Calculated properties

SiH2I + I channel of gas-phase SiH2I2 dissociation; r²SCAN-D4//ωB97X-D3(BJ) (remark: not checked against measurements); 0 K bond dissociation energy: 2.96 eV
PbBr + Br channel of gas-phase PbBr2 dissociation; B2GP-PLYP-D3(BJ)//ωB97X-D3(BJ) (remark: not checked against measurements); 0 K bond dissociation energy: 2.93 eV
the gas-phase dissociation Ge(OMe) → Ge + OCH3; CCSD(T)//ωB97X-D3(BJ) (remark: not checked against measurements; an atom's spin-orbit lowering may be too small); 0 K bond dissociation energy: 3.70 eV
dissociation of gaseous AlBr3(C2H4) into AlBr3 and C2H4; PBE0-D3(BJ)//ωB97X-D3(BJ) (remark: not checked against measurements); 0 K bond dissociation energy: 0.58 eV